Calculated properties

We ran PET-MAD-S 1.6 (machine-learned potential) on Bi2Zn2RbCs (P4mm, No. 99) and found that its volume is 35 Å³ per atom.
When ZnNiLa2O6 (C2/m, No. 12) is calculated with PBEsol+SOC, the calculated bandgap energy is 0.9 eV.
When NiIr2 (Cmmm, No. 65) is calculated with r2SCAN, the net magnetization is 0.5 μ_B/atom.
When hexagonal close-packed Ni (-1% biaxial strain in the (10-10) plane) is calculated with PBEsol, the lowest ω_opt(Γ) (< 0 if imaginary) is 145.4 1/cm.